First-principles data

| Formula | Case | Functional | Remark | (+2/+1) charge transition level above the a-InGaZnO4 VBM [eV] |
|---|---|---|---|---|
| an O vacancy with added S near the interface of amorphous SiO2 on amorphous InGaZnO4 (model 2) | 1.7 Å into the amorphous SiO2 from interface 1 | TASK | one site in one model; a metastable level in HSE06; the same calculation in HSE06 missed its lab check | 1.16 |